First-principles data

Crystal; Space group; System; Theory; Remark; Result; experiment
triclinic ruthenium tetraphosphide; -; -; HSE06@PBE; -; "computed maximum gap around the Fermi energy 1.873 eV; computed occupied-unoccupied gap 1.873 eV"; band gap = 0.64 eV (h, triclinic, powder, 400 to 550 K, thermal gap, twice the resistivity activation energy, resistivity vs temperature)
ordered AcOBr₀.₂₅Cl₀.₇₅; I4mm; -; MACE-MPA-0+D3(BJ) (machine-learned potential); -; average volume per atom 21 Å³/atom; -
zircon-type lutetium arsenate; -; As-site Ge (GeAs), 1 in every 8 substituted; r2SCAN; -; "total spin magnetic moment of the cell 1 μ_B; largest local spin magnetic moment μ_spin 0.161 μ_B"; -
Ag₃Br₂I; I4/mmm; -; PBEsol; -; heat of formation -0.4 eV/atom; -
SnSi₂Ge₃; P3m1; -; PBEsol; -; "lattice constant a 4.055 Å; c-axis lattice parameter 9.968 Å; density 4.595 g cm⁻³; avg. NN distance rNN 2.437 Å; minimum interatomic distance excluding H atoms 2.391 Å"; -
tantalum(V) nitride(001) surface; Cmcm; 20.7-Å-thick slab; LDA; -; computed direct gap Eg,dir 1.320 eV; -
Hf₄C₃N; Pm3̄m; -; optB86b-vdW; -; "near-Fermi-level density of states (DOS, window half-width ≈ 0.4 eV) 0.176 states/eV per atom; mixing enthalpy with respect to Fm3̄m HfN and Fm3̄m HfC -56.19 meV atom⁻¹"; -
W₂MoSi₆(001) surface; C222; 19.9-Å-thick slab; PBE; -; work function 4.3 eV; -
GeCSi₆O₁₆; P4̄; -; SevenNet-0 (machine-learned potential); -; "G_Hill 33.31 GPa; Young's modulus (Voigt–Reuss–Hill average) 74.10 GPa; C11 60.98 GPa; C12 0.46 GPa; C13 23.44 GPa; C33 86.97 GPa"; -
CoNiSi4; P4/nmm; -; r2SCAN; -; near-Fermi-level density of states (DOS, window half-width ≈ 0.4 eV) 0.174 states/eV per atom; -
CoPtSi₂(001) surface; P2₁; 4.7-Å-thick slab; RPBE; -; work function 4.9 eV; -
Sb2Ga2Se4TeS; Pm; -; PBE+D3(BJ); -; average volume per atom 24 Å³/atom; -
ScBi₃S₂Se₂Te₂; -; ultrathin sheet; LDA; -; heat of formation -0.6 eV/atom; -
TaMoCN(112̄0) surface; P3m1; 4.4-Å-thick slab; PBE; -; work function 4.1 eV; -
Cu₃TaTe₂Se₂; Cmm2; -; PBEsol; -; average volume per atom 24 Å³/atom; -
Y₂AsPO₈; I4̄m2; -; PBEsol; -; "longitudinal wave velocity of the polycrystalline aggregate 6.962 km s⁻¹; polycrystalline transverse sound velocity 3.618 km s⁻¹; elastic-constant Debye temperature TD 519.4 K"; -
ordered Ga₀.₅Al₀.₅N; P3m1; neutral missing N atom (VN) (next to 1 Al and 3 Ga), biaxial ε∥ = +0.5% on (0001), 36 atoms/cell; PBEsol; doubtful: the moment doesn't fit the electron count, so bands are partly filled on this k-mesh; "total spin magnetic moment of the cell 0.554 μ_B; largest local spin magnetic moment μ_spin 0.059 μ_B"; -
Cs₂AgAuO₂; Fmmm; -; PBE; -; me* 0.35 mₑ; -
MnFe₃N; R3̄m; -; rSCAN; -; net magnetic moment μ 2.3 Bohr magnetons per atom; -
ordered In₀.₇₅Al₀.₂₅Sb; Cm; -; PBE; -; average bond length from In to its 4 closest atoms 2.862 Å; -
ordered Al₀.₂₅In₀.₇₅P₀.₅As₀.₅; Pm; neutral Al-on-In antisite (AlIn) (site 3 of 3), 32-atom host supercell; PBEsol; -; "computed maximum gap around the Fermi energy 0.531 eV; computed occupied-unoccupied gap 0.531 eV"; -
C54 TiSi2; Fddd; (110) surface, 8.2 Å film; PBEsol; -; near-Fermi-level density of states (DOS, window half-width ≈ 0.2 eV) 0.563 states/eV per atom; -
MgZn₂O₃; C2/m; neutral missing Zn atom (VZn) (site 2 of 2), relative to the pure elements, supercell of 24 atoms; WC; -; E_form 4.9 eV; -
ordered In₀.₂Ga₀.₄Al₀.₄Sb(100) surface; Imm2; 6.7-Å-thick slab; PBE; -; "avg. NN distance rNN 2.701 Å; slab thickness between the outermost nuclei 5.190 Å; separation of the closest pair of atoms 2.666 Å"; -
HfTi2N3; Immm; P substituting for N (site 2 of 2), 16.7% P; PBE; -; near-Fermi-level density of states (DOS, window half-width ≈ 0.4 eV) 0.427 states/eV per atom; -
GST; Cm; neutral missing Sb atom (VSb) (site 2 of 2), relative to the pure elements, supercell of 36 atoms; PBE; -; E_form 1.3 eV; -
PdNiSi₂; P2₁/m; Pd-site Pt (PtPd), 1 in every 8 substituted; LDA; doubtful: it includes the strain energy of another functional's geometry; ΔE_sub -0.3 eV; -
SrCaSi(001) surface; Pnma; 18.0-Å-thick slab; HSE06@PBE; -; computed bandgap 0.6 eV; -
Ni2Au3Al3; P4mm; (110) surface, 11.5 Å film; PBEsol; -; surface energy γ 1.1 J/m2; -
marcasite iron disulfide; Pnnm; neutral Fe-on-S antisite (FeS), biaxial ε∥ = +2% on (001), 24 atoms/cell; LAK; -; "total spin magnetic moment of the cell 4 μ_B; largest local spin magnetic moment μ_spin 3.022 μ_B"; -
Sr2RuPbO6; C2/m; -; r2SCAN; -; largest local spin magnetic moment μ_spin 1.515 μ_B; -
Y₂CSe; R3̄m; -; PBEsol; -; "lattice constant a 3.719 Å; c-axis lattice parameter 19.46 Å; density 5.747 g cm⁻³; avg. NN distance rNN 2.611 Å; separation of the closest pair of atoms 2.522 Å"; -